Computed values

compound & symmetry & system & functional & remark & result \\
\hline
indium gallium phosphide (In$_{2}$GaP$_{3}$) & I$\bar{4}$m2 & (001)-plane biaxial strain: -1.5% & r²SCAN & without LO-TO splitting & ω$_{max}$(Γ) 358 cm^-1 \\
Ge$_{2}$Si$_{2}$C & R3m & - & GGA-PBEsol & - & volume 16.7 Å³ per atom \\
ZnC$_{2}$N$_{2}$S$_{2}$ & C2/m & - & HSE & doubtful: it includes the strain energy of another functional's geometry & enthalpy of formation 0.08 eV per atom \\
ordered W$_{0.5}$Mo$_{0.5}$O$_{3}$ & R3m & - & r²SCAN & - & effective mass of electrons 0.88 m_e \\